Formula  Case  Method  Remark  Result
H-terminated Si(110) (one H per surface Si atom)  etch step H2O2(g) → H2O (near the surface, with no covalent bond to it) + O (on the site's own Si and its neighbour Si), with the surface's Si-Si parted (the first reaction of H2O2 near the Si-Si back bond of (*Si)(*SiH)2Si(OH)), cell area 1.25 nm²  r2SCAN+rVV10  not checked against measurements  energy change on adsorption of the intact reactant (negative if bound) -0.42 eV; energy change on forming the product from the separated reactants -5.30 eV
α-cristobalite SiO2(101) with 4.9 single silanols per nm²  reaction O-SiH2I* + H → O-SiH2* + HI (ligand's removal by a hydrogen atom; following O-H* + SiH2I2 → O-SiH2I* + HI; the grafted Si is bonded to one O of the surface), 1.63 nm² cell  HSE06-D3(BJ)//r2SCAN+rVV10 with a CCSD(T) cluster correction  not checked against measurements; no other adsorption site was searched  energy change on reactant adsorption (adsorbed minus separated) 0.08 eV